Calculated properties

r2SCAN+rVV10 gives Fe4Ni3 (space group P-1, no. 2) a shear modulus of 65 GPa and a Young's modulus of 175 GPa.
DFT (r2SCAN) predicts that a dilute Mg solute in ScHf5N5 (space group C2/m, no. 12) has a heat of solution of Mg on Sc's site of 0.74 eV, a heat of solution of Mg on Sc's site at saturation of 0.74 eV and a change of volume by one atom of Mg on Sc's site of -1.6 Å³.